{"compound": "Al3Ni2", "space_group": "No. 164", "system": "C substituting for Ni in an off-center position", "method": "r2SCAN", "defect relaxation volume (180-site supercell) [Å^3]": -2.6, "separation between the defect atom and its nearest Al neighbour [Å]": 1.95, "off-centre displacement of the C defect atom from its site [Å]": 0.69, "QTAIM charge of the C defect atom [e]": -2.74}
{"compound": "Ta", "space_group": "No. 229", "system": "substitutional Y dopant (Y_{Ta})", "method": "r2SCAN", "defect relaxation volume (216-site supercell) [Å^3]": 8.8, "separation between the defect atom and its nearest Ta neighbour [Å]": 2.98, "QTAIM charge of the Y defect atom [e]": 1.18}
{"compound": "ZnGaInO4", "space_group": "No. 10", "system": "Zr on the Ga site (Zr_{Ga}), with its cations ordered, in its lowest form at each charge", "method": "r2SCAN", "remark": "not checked against measurements", "defect relaxation volume in charge state +1 at EF = E_VBM [Å^3]": 11.9, "ΔV_rel (q = +1, EF = EC) [Å^3]": 15.1, "formation energy shift per percent of tensile biaxial (001) strain, q = +1, at EF = EV [meV/%]": 37, "dE_f/dε (uniaxial stress ∥ [100], tensile ε > 0, q = +1, EF = E_VBM) [meV/%]": 14}
{"compound": "diamond cubic Si", "space_group": "Fd-3m", "system": "Co on Si's site, in its lowest form at each charge", "method": "HSEsol", "defect relaxation volume in charge state -2 at EF = E_VBM [Å^3]": -1.7, "ΔV_rel (q = -2, EF = EC) [Å^3]": 3.7, "formation energy shift per percent of tensile biaxial (001) strain, q = -2, at EF = EV [meV/%]": 13, "dE_f/dε (uniaxial stress ∥ [110], tensile ε > 0, q = -2, EF = E_VBM) [meV/%]": 6}
{"compound": "sphalerite (ZnS)", "system": "interstitial H atom (H_{i}), in the lowest form on its migration path", "method": "r2SCAN", "remark": "not checked against measurements", "defect relaxation volume in charge state -1 at EF = E_VBM [Å^3]": 3.5, "ΔV_rel (q = -1, EF = EC) [Å^3]": -5.9}
{"compound": "3C-SiC", "system": "Si self-interstitial (Si_{i}), in its lowest form at each charge", "method": "HSE06", "remark": "not checked against measurements", "defect relaxation volume in charge state +3 at EF = E_VBM [Å^3]": 8.7, "ΔV_rel (q = +3, EF = EC) [Å^3]": 7.5, "formation energy shift per percent of tensile biaxial (001) strain, q = +3, at EF = EV [meV/%]": -168, "strain derivative of the defect formation energy for uniaxial stress along [110] (tensile strain positive), charge state +3, EF at the VBM, minimum over defect orientations [meV/%]": -93, "maximum strain derivative of the defect formation energy over orientations, uniaxial tension along [110], charge state +3, Fermi level at the VBM [meV/%]": -84}
{"compound": "hafnon (HfSiO4)", "system": "H–B defect pair (H_{i}–B_{Si}), in its lowest form at each charge", "method": "HSE06", "remark": "the pair may not be bound; not checked against measurements", "defect relaxation volume in charge state -2 at EF = E_VBM [Å^3]": 3.4, "ΔV_rel (q = -2, EF = EC) [Å^3]": -4.5, "formation energy shift per percent of tensile biaxial (001) strain, q = -2, at EF = EV [meV/%]": -11, "strain derivative of the defect formation energy for uniaxial stress along [100] (tensile strain positive), charge state -2, EF at the VBM, minimum over defect orientations [meV/%]": -36, "maximum strain derivative of the defect formation energy over orientations, uniaxial tension along [100], charge state -2, Fermi level at the VBM [meV/%]": 25}
{"compound": "ZrHfO4", "space_group": "No. 7", "system": "F–C defect pair (F_{O}–C_{O}), an ordered alloy, in its lowest form at each charge", "method": "HSE06", "remark": "not checked against measurements", "defect relaxation volume in charge state -2 at EF = E_VBM [Å^3]": 10.0, "ΔV_rel (q = -2, EF = EC) [Å^3]": 6.5}